First-principles data

Task: estimate the rev-vdW-DF2 result for the band of the rock of BH2 bonded to Ge and Si (mixed with the bend of SiH bonded to three Si; one mode per cell) at the reacting site after the step BH3(g) + H* → BH2* + H2(g) (at a surface Ge atom next to Si) on Si(001)-(2×1) surface covered with adsorbed hydrogen (2.4 nm² supercell) (remark: the product may have lower forms).
Answer: harmonic frequency 581 cm⁻¹

Task: estimate the rev-vdW-DF2 result for the band of the symmetric C-H stretch of CH2 bonded to C and N (the lower in wavenumber of 2 such; one mode per cell) at the reacting site after the step O-H* + Hf(NEtMe)4 → O-Hf(NEtMe)3* + HNEtMe on alpha-cristobalite SiO2 (101) surface carrying 4.9 × 10¹⁴ single silanols/cm² (1.6 nm² supercell) (remark: such values missed their lab check in r2SCAN+rVV10; the product may have lower forms).
Answer: harmonic frequency 2835 cm⁻¹